At the r²SCAN on HSE06 geometries level, a vacancy of C next to interstitial H in C (Fd-3m) (charge -2, spin 1/2, about Cs symmetry, nucleus: C with 4 C at 1.51 to 1.56 Å, 1.51 Å from the atom with the most spin, mean of 2 alike) (remark: in a test radical the isotropic part was over 25% off the all-electron value) shows an A_iso(¹³C) of -8.13 MHz and a dipolar ¹³C hyperfine coupling constant T (A∥ = a_iso + 2T) of 1.87 MHz.

At the HSE06 level, the point defect V(C) in 4H-SiC (4H polytype, charge +1, spin 1/2, on the quasi-cubic site of C, about Cs symmetry, nucleus: C with 4 Si at 1.86 to 1.89 Å, 4.87 Å from the atom with the most spin, mean of 4 alike) shows an A_iso(¹³C) of 18.3 MHz, a dipolar ¹³C hyperfine coupling constant T (A∥ = a_iso + 2T) of 2.65 MHz, a spin-up minus spin-down electron count in the atom's Voronoi cell of 0.028 electrons, a site-projected net spin of s character (PAW sphere) of 0.003 electrons and a PAW-sphere p spin population of the atom of 0.013 electrons.